DD-r2SCAN gives Mo at an interstitial site in corundum (Al2O3) (most stable configuration of each charge state) (remark: the supercell may bias an open shell's anisotropy; not checked against measurements) a linear strain dependence of the formation energy under in-plane biaxial tension on (001), defect charge +2, Fermi level pinned at the valence band edge of -272 meV/% and a strain coefficient of the formation energy for uniaxial stress along [100], tension positive, charge state q = +2, EF = VBM of -96 meV/%.

rev-vdW-DF2 gives Ru(acac)2(CO) adsorbed on Ru(10-11) (acac: acetylacetonate) (remark: some starts fell apart, so it may be short-lived) a max. C-O bond length (adsorbate) of 1.42 Å, a C–H bond length in the adsorbate of 1.15 Å and a Ru–C bond length in the adsorbate of 2.00 Å.

r2SCAN meta-GGA gives a Ga atom (neighbours O at 1.89, 1.92, 2.02 and 2.04 Å; nearest metal Ga at 3.08 Å; 1.86 Å from the defect) with the most spin in its sphere at an O vacancy (charge +1; the missing O was bonded to 1 In and 2 Ga; nearest metals Ga at 1.9 Å, In at 2.2 Å, Ga at 2.4 Å, Ga at 3.4 Å and Ga at 3.7 Å) in non-crystalline In-Ga oxide of metal composition In:Ga = 1:5 (remark: not checked against measurements; a learned potential made the glass; this method's Ga and In couplings were 30 to 70% too small in two measured radicals; the isotropic part lacks core polarization; this form is never the stable one in HSE06) an isotropic hyperfine coupling a_iso of gallium-69 of 2022 MHz, a smallest-magnitude ⁶⁹Ga A-tensor principal value of 1964 MHz, an intermediate-magnitude principal component of the gallium-69 hyperfine interaction of 1967 MHz and a largest-magnitude principal value of the ⁶⁹Ga hyperfine tensor of 2135 MHz.

r2SCAN+rVV10 predicts that the reaction N2H4(g) → N2H3* + H* (dissociative adsorption; N2H3 goes to the Ga atom and H to the N atom) at two bonded surface atoms (bare Ga and bare N) on bare GaN (11-20) surface (1.14 nm² surface cell) has an outward dipole moment of the cell at the transition state relative to the unreacted surface of 0.07 e Å and a change in the cell's outward dipole (with the products adsorbed, from the surface before the step) of 0.28 e Å.

DD-PBE0 on HSE06 geometries predicts that an As-for-Si substitution neighboring a N-for-O substitution in α-quartz SiO2 (charge -1, spin 1/2, about C1 symmetry, nucleus: O with 1 Si at 1.60 Å and 1 As at 1.86 Å, 1.86 Å from the atom with the most spin) (remark: this charge is never the stable one) has a Fermi contact hyperfine coupling a_iso of ¹⁷O of -119 MHz, an axial component of the ¹⁷O hyperfine tensor, (A∥ − A_iso)/2 of -34.8 MHz, an e²qQ/h for ¹⁷O of -5.48 MHz and a spin-up minus spin-down electron count in the atom's Voronoi cell of 0.201 electrons.

rev-vdW-DF2 gives TaF5* dissociation to TaF4* + F* over ε-TaN(10-11) with N termination (remark: this method puts whole depositions too far uphill) an energy of reaction with all species adsorbed separately of -1.03 eV.

ωB97M-V//ωB97X-D3(BJ) predicts that e + BH3(THF) → BH2(THF) + H⁻ (dissociative attachment, gas phase) (thf: tetrahydrofuran) (remark: not checked against measurements) has a thermochemical onset at 0 K of 3.60 eV.

r2SCAN+rVV10 predicts that the band of the antisymmetric C-H stretch of CH3 bonded to Si (2 modes per cell) at the reacting site after the step SiH3CH3(g) → SiH2CH3* + H* (at the two atoms of one dimer (bare Si and bare Ge)) on clean Si(001)-2×1 (2.4 nm² cell) (remark: the product may have lower forms) has an intensity-weighted band centre (harmonic) of 3098 1/cm, a ν_anh (Morse estimate) of 2971 1/cm and a harmonic frequency ω of the deuterated analog (D for H) of 2292 1/cm.

harmonic transition-state theory on optB88-vdW//rev-vdW-DF2 gives the decomposition step of surface-bound cyclic CH2CH2CH2CH2CH2CH to cyclic CH2CH2CH2CH2CHCH plus adsorbed H on Mo(321) (remark: the same calculation in rev-vdW-DF2 missed its lab check on barriers) a log10 k_fwd (s⁻¹) at 200 °C of 12.1, a log10 k_fwd (s⁻¹) at 300 °C of 12.3, a log10 k_fwd (s⁻¹) at 400 °C of 12.4 and a lg(k_rev/s⁻¹) at 300 °C, site-normalised, unit coverages of 6.9.

r2SCAN with semicore states gives an O atom (bonded to 2 In and 2 Zn at 2.00 to 2.15 Å) in amorphous 5:1:6 indium-gallium-zinc oxide (non-defective cell, melt-quench realization 4) (remark: such values missed their lab check; a learned potential made the glass) a ¹⁷O NMR quadrupolar coupling parameter C_Q of -2.20 MHz.

r2SCAN+rVV10 gives a free-standing (010) slab of polar orthorhombic (Pca21) ZrO2 with 4 cation layers (uncapped clean surfaces, c-axis polar) (remark: not checked against measurements) a surface formation energy (mean of both faces) of 2.07 J/m², an E − E(bulk monoclinic P21/c) of 902.2 meV per cation, an energy of the uncleaved crystal above the bulk monoclinic phase (space group P21/c) of 34.8 meV per cation and an absolute vacuum-level difference between the two surfaces of 0.00 eV.

r2SCAN with HSE06 band edges predicts that F on O's site in bixbyite In2O3 (Ia-3) (remark: a further charge may be stable; this method missed its lab check) has an upper limit of the stable charge-state range of 1 e and a lower end of the stable charge-state range of 0.00 e.

ωB97M-V//r2SCAN+rVV10 predicts that the reaction N-H* + AlMe2(OiPr) → N-AlMe2* + iPrOH (AlMe2(OiPr) = isopropoxodimethylaluminium) on amorphous Si3N4 surface with 4.3 NH2 nm⁻² and 4.3 NH nm⁻² (1.16 nm² surface unit cell) (remark: r2SCAN+rVV10 missed its lab check on barriers; a lower path may exist; its edge-sharing tetrahedra may be unusually reactive; one patch of a glass that a learned potential made; the slab has a lower form) has an activation energy Ea referenced to the adsorbed state of 0.82 eV and a transition-state energy relative to the separated reactants of -1.18 eV.

PBEsol (partly with r2SCAN force constants) + T-matrix and Boltzmann transport gives a Sb-for-In substitution in cubic InP (F-43m, No. 216) (q = +2, n_def = 1 × 10²⁰ cm⁻³, no scattering by free carriers) (remark: the same calculation in r2SCAN missed its lab check on dopants that give free carriers; the defect's scattering is probably a little low) a κph at T = 200 K of 50.4 W/(m·K), a κph at T = 400 K of 24.3 W/(m·K) and a κph at T = 600 K of 15.0 W/(m·K).

HSE06 on r2SCAN geometries predicts that an O atom (bonded to 2 Ga and 1 Zn; 2.78 Å from the defect) at interstitial H (charge -1; as H on metal; nearest metals Zn at 1.6 Å, In at 2.1 Å, Ga at 2.4 Å, Ga at 3.1 Å and Ga at 3.2 Å) in amorphous 1:3:2 indium-gallium-zinc oxide (remark: such values missed their lab check; a learned potential made the glass; usually not the lowest form at this charge; includes a lasting rearrangement of the glass) has a ¹⁷O NMR quadrupolar coupling parameter C_Q of 4.63 MHz.

ωB97X-D3(BJ) predicts that the ligand redistribution Nb(CH3)3Cl2(g) + Si2H6(g) → NbH(CH3)2Cl2(g) + CH3SiH2SiH3(g) has a molar activation entropy from infinitely separated reactants along the singlet reaction path at 1 bar and 298 K of -195.4 J/(mol K) and a zero-point vibrational energy contribution to the enthalpy of activation from separated reactants along the singlet path of 18.1 kJ mol⁻¹.